MoO₂I/Mo(110) by rev-vdW-DF2 (remark: this method missed its lab check on binding energies; a bond is so stretched that an adsorbate may be little more than its pieces; some starts fell apart, so it may be short-lived) => ΔG_ads (harmonic approximation, 200 °C, 10 Pa) -4.79 eV, ΔG_ads (harmonic approximation, 300 °C, 10 Pa) -4.48 eV, ΔG_ads (harmonic approximation, 400 °C, 10 Pa) -4.18 eV